{"formula": "Y2Mg3Ag2", "sg": "C2/m", "xc": "r²SCAN", "intraband plasma frequency [eV]": 4.45, "vF,rms [×10⁵ m/s]": 5.06, "product of resistivity and mean free path [×10⁻¹⁶ Ω m²]": 13.7, "smallest principal plasma frequency [eV]": 3.95, "maximum plasma frequency [eV]": 5.00, "figure of merit ρλ along the optimal transport axis [×10⁻¹⁶ Ω m²]": 11.3}
{"formula": "Sc3Ni4Sn4", "sg": "Immm", "xc": "r²SCAN", "intraband plasma frequency [eV]": 3.24, "vF,rms [×10⁵ m/s]": 3.55, "product of resistivity and mean free path [×10⁻¹⁶ Ω m²]": 18.3, "smallest principal plasma frequency [eV]": 1.71, "maximum plasma frequency [eV]": 4.49, "figure of merit ρλ along the optimal transport axis [×10⁻¹⁶ Ω m²]": 10.6}
{"formula": "Ca₂Ni₄Ge₃P", "sg": "P4mm", "xc": "r²SCAN", "intraband plasma frequency [eV]": 4.65, "vF,rms [×10⁵ m/s]": 4.72, "product of resistivity and mean free path [×10⁻¹⁶ Ω m²]": 11.4, "smallest principal plasma frequency [eV]": 4.52, "maximum plasma frequency [eV]": 4.71, "figure of merit ρλ along the optimal transport axis [×10⁻¹⁶ Ω m²]": 10.3}
{"formula": "La₂Ni₃ZnSn₄", "sg": "P4̄m2", "xc": "r²SCAN", "intraband plasma frequency [eV]": 4.32, "vF,rms [×10⁵ m/s]": 5.66, "product of resistivity and mean free path [×10⁻¹⁶ Ω m²]": 15.8, "smallest principal plasma frequency [eV]": 3.40, "maximum plasma frequency [eV]": 4.72, "figure of merit ρλ along the optimal transport axis [×10⁻¹⁶ Ω m²]": 13.1}
{"formula": "Ag₅Se", "sg": "P6̄2m", "xc": "r²SCAN", "intraband plasma frequency [eV]": 3.91, "vF,rms [×10⁵ m/s]": 7.90, "product of resistivity and mean free path [×10⁻¹⁶ Ω m²]": 25.7, "smallest principal plasma frequency [eV]": 3.39, "maximum plasma frequency [eV]": 4.78, "figure of merit ρλ along the optimal transport axis [×10⁻¹⁶ Ω m²]": 16.8}
{"formula": "Ti₂CuAl", "sg": "P4/mmm", "xc": "r²SCAN", "intraband plasma frequency [eV]": 4.58, "vF,rms [×10⁵ m/s]": 4.82, "product of resistivity and mean free path [×10⁻¹⁶ Ω m²]": 12.0, "smallest principal plasma frequency [eV]": 3.47, "maximum plasma frequency [eV]": 5.05, "figure of merit ρλ along the optimal transport axis [×10⁻¹⁶ Ω m²]": 10.1}
{"formula": "Ag₃Ga₂Al₄", "sg": "P1̄", "xc": "r²SCAN", "intraband plasma frequency [eV]": 7.68, "vF,rms [×10⁵ m/s]": 11.1, "product of resistivity and mean free path [×10⁻¹⁶ Ω m²]": 9.75, "smallest principal plasma frequency [eV]": 7.06, "maximum plasma frequency [eV]": 8.18, "figure of merit ρλ along the optimal transport axis [×10⁻¹⁶ Ω m²]": 8.91}
{"formula": "BaSr2In", "sg": "P4mm", "xc": "r²SCAN", "intraband plasma frequency [eV]": 2.28, "vF,rms [×10⁵ m/s]": 4.34, "product of resistivity and mean free path [×10⁻¹⁶ Ω m²]": 47.1, "smallest principal plasma frequency [eV]": 0.44, "maximum plasma frequency [eV]": 2.78, "figure of merit ρλ along the optimal transport axis [×10⁻¹⁶ Ω m²]": 32.0}
{"formula": "Rh₂SnP", "sg": "P2₁/c", "xc": "r²SCAN", "intraband plasma frequency [eV]": 1.33, "vF,rms [×10⁵ m/s]": 2.54, "product of resistivity and mean free path [×10⁻¹⁶ Ω m²]": 87.4, "smallest principal plasma frequency [eV]": 0.83, "maximum plasma frequency [eV]": 1.93, "figure of merit ρλ along the optimal transport axis [×10⁻¹⁶ Ω m²]": 50.1}
{"formula": "Cu₄TeSe₃", "sg": "Pmn2₁", "xc": "r²SCAN", "intraband plasma frequency [eV]": 3.78, "vF,rms [×10⁵ m/s]": 4.04, "product of resistivity and mean free path [×10⁻¹⁶ Ω m²]": 15.0, "smallest principal plasma frequency [eV]": 3.63, "maximum plasma frequency [eV]": 4.06, "figure of merit ρλ along the optimal transport axis [×10⁻¹⁶ Ω m²]": 13.0}
{"formula": "EuBi₃O₄Cl₃", "sg": "I4mm", "xc": "r²SCAN+rVV10", "intraband plasma frequency [eV]": 1.75, "vF,rms [×10⁵ m/s]": 2.15, "product of resistivity and mean free path [×10⁻¹⁶ Ω m²]": 72.0, "smallest principal plasma frequency [eV]": 0.46, "maximum plasma frequency [eV]": 2.11, "figure of merit ρλ along the optimal transport axis [×10⁻¹⁶ Ω m²]": 49.2}
{"formula": "ScIr2Al", "sg": "Fm-3m", "xc": "r²SCAN", "intraband plasma frequency [eV]": 1.62, "vF,rms [×10⁵ m/s]": 5.02, "product of resistivity and mean free path [×10⁻¹⁶ Ω m²]": 101}
{"formula": "Zr3Ti3Ga2Si", "sg": "P-62m", "xc": "r²SCAN", "intraband plasma frequency [eV]": 1.94, "vF,rms [×10⁵ m/s]": 1.79, "product of resistivity and mean free path [×10⁻¹⁶ Ω m²]": 24.9, "smallest principal plasma frequency [eV]": 1.71, "maximum plasma frequency [eV]": 2.33, "figure of merit ρλ along the optimal transport axis [×10⁻¹⁶ Ω m²]": 19.2}
{"formula": "HfCo₄Ir", "sg": "F4̄3m", "xc": "r²SCAN", "intraband plasma frequency [eV]": 3.19, "vF,rms [×10⁵ m/s]": 2.77, "product of resistivity and mean free path [×10⁻¹⁶ Ω m²]": 16.3, "degree of spin polarization of the current [%]": 64}
{"formula": "Rb3CdPb4", "sg": "Pmmn", "xc": "r²SCAN", "intraband plasma frequency [eV]": 2.28, "vF,rms [×10⁵ m/s]": 5.14, "product of resistivity and mean free path [×10⁻¹⁶ Ω m²]": 55.1, "smallest principal plasma frequency [eV]": 0.70, "maximum plasma frequency [eV]": 3.18, "figure of merit ρλ along the optimal transport axis [×10⁻¹⁶ Ω m²]": 36.0}
{"formula": "TiNbAu₆", "sg": "C2/m", "xc": "r²SCAN", "intraband plasma frequency [eV]": 3.46, "vF,rms [×10⁵ m/s]": 3.94, "product of resistivity and mean free path [×10⁻¹⁶ Ω m²]": 17.3, "smallest principal plasma frequency [eV]": 3.09, "maximum plasma frequency [eV]": 3.84, "figure of merit ρλ along the optimal transport axis [×10⁻¹⁶ Ω m²]": 14.1}